Calculated properties

| Compound | Space group | Theory | Result |
|---|---|---|---|
| Ti4BaTe8 | R-3m | r2SCAN+rVV10 | shear modulus μ 16.1 GPa; modulus of elasticity 40.6 GPa; transverse contraction ratio 0.26; D_calc 5.16 g/cm^3; bulk modulus under hydrostatic loading 26.8 GPa; universal anisotropy factor A_U 1.5 |
| Ir3Rh3La2B4 | P2/m | r2SCAN | plasma energy 4.36 eV; RMS Fermi velocity 5.04 ×10⁵ m/s; product of resistivity and mean free path 13.7 ×10⁻¹⁶ Ω m²; ħω_p,min 3.10 eV; largest principal plasma frequency 6.12 eV; best-axis ρλ 7.16 ×10⁻¹⁶ Ω m² |
| Zr12In3Al | P4/mmm | r2SCAN | reflectance at 450 nm 54 %; reflectance at 550 nm 57 %; reflectance at 633 nm 55 %; reflectance at 650 nm 55 % |
| Cs3GeSe3 | C2/c | r2SCAN+rVV10 | ΔH_f -1.21 eV per atom |